Calculated properties

Compound; Space group; Case; Functional; Result
PbThTe3; P21/m; -; r2SCAN+rVV10; "nearest neighbours (Pb–Te) 3.10 Å; nearest neighbours (Th–Te) 3.18 Å"
K2ScPaSe4; P2/m; -; r2SCAN+rVV10; states at Fermi level with spin-orbit coupling 0.44 per eV per atom
Sc6Ge2BiTe3; C2/m; -; r2SCAN; "field gradient Vzz (Ge) -1.04 ×10²¹ V/m²; field gradient's asymmetry (Ge) 0.67; quadrupole coupling size (Ge) 4.92 MHz; highest NQR line (Ge) 0.790 MHz; field gradient Vzz (Bi) 4.12 ×10²¹ V/m²; field gradient's asymmetry (Bi) 0.05"
Ni7Si3; C2/m; -; r2SCAN; nearest neighbours (Ni–Si) 2.29 Å
BaSrIr2N2; P-4m2; 193Ir Mössbauer spectrum; r2SCAN; isomer shift against Ir metal (Ir) 1.87 mm/s
C6H3O3NI2; P-1; -; r2SCAN+rVV10; "gap slope with pressure -178 meV/GPa; computed gap slope with log volume 2.16 eV; computed least direct gap slope with log volume 2.38 eV; hydrostatic bulk modulus 12.1 GPa"
Ti2Mn4Al3C3; C2/c; -; r2SCAN; "mean Bader charge (Ti) 1.47 e; mean Bader charge (Mn) 0.36 e; mean Bader charge (Al) 0.08 e; mean Bader charge (C) -1.53 e"
AgPaSiO5; C2/c; -; r2SCAN; "mean Bader charge (Ag) 0.70 e; mean Bader charge (Pa) 3.08 e; mean Bader charge (Si) 3.32 e; mean Bader charge (O) -1.42 e"